Task: estimate the r2SCAN meta-GGA result for YIr2CuB (No. 123).
Answer: bulk resistivity times mean free path along the axis where the product is largest 34.5 ×10⁻¹⁶ Ω m²